Compound  Symmetry  System  Theory  Remark  Result
CuBe6  R-3  -  r²SCAN  -  density 3.30 g/cm³; energy above competing phases 67 meV/atom; cohesive energy 3.81 eV/atom; states at Fermi level 0.11 per eV per atom
monoclinic ordered Ba0.5Sr0.5WON2  Pc  (10-1) facet  r²SCAN  may be polar  surface energy 1.95 J/m2